Calculated properties

Compound  Symmetry  System  Method  Remark  Result
MnCo  No. 123  -  r²SCAN  -  density of states at the Fermi level 1.117 states/eV per atom; average vF 3.484 10⁵ m/s; spin polarisation of the electronic states near the Fermi level 4.52 %; maximum site-projected spin moment 1.516 Bohr magnetons
SnGeTe2  No. 31  pressure: 3 GPa  rev-vdW-DF2  -  density of states at the Fermi level 0.070 states/eV per atom
Al2PBi  No. 166  in the Al2PSb lattice  r²SCAN  -  density of states at the Fermi level 0.356 states/eV per atom; average vF 9.807 10⁵ m/s
vanadium dioxide  No. 152  -  GGA-PBEsol  -  density of states at the Fermi level 0.344 states/eV per atom; spin polarisation of the electronic states near the Fermi level 98.65 %; maximum site-projected spin moment 1.126 Bohr magnetons
HfZrCSe  No. 160  (0001) plane strained biaxially by -1.2%  WC  doubtful: the smearing may have much effect on the result  density of states at the Fermi level 0.284 states/eV per atom
ZrTiH4  No. 12  -  TPSS  -  density of states at the Fermi level 0.299 states/eV per atom
In2SbBi  P4mm  at 6 GPa  r2SCAN+D3(BJ)  -  density of states at the Fermi level 0.225 states/eV per atom; average vF 6.889 10⁵ m/s
NbMn  No. 65  -  DFT-LDA  -  density of states at the Fermi level 1.221 states/eV per atom; average vF 3.568 10⁵ m/s; spin polarisation of the electronic states near the Fermi level 31.52 %; maximum site-projected spin moment 0.472 Bohr magnetons
Zr3TiSiAl3  Pm  -  GGA-PBEsol  doubtful  density of states at the Fermi level 0.613 states/eV per atom
ZnSiPBi  R3m  at 0.5 GPa  AM05  doubtful: the k-mesh, or the interpolation on it, may be too coarse  density of states at the Fermi level 0.646 states/eV per atom; average vF 5.778 10⁵ m/s
Tl2CS  No. 166  in the In2CS lattice  GGA-PBEsol  -  density of states at the Fermi level 0.467 states/eV per atom; average vF 7.336 10⁵ m/s
CuZnSn2O6  No. 146  pressure: 16 GPa  r²SCAN  -  density of states at the Fermi level 0.477 states/eV per atom; spin polarisation of the electronic states near the Fermi level -100 %; maximum site-projected spin moment 0.691 Bohr magnetons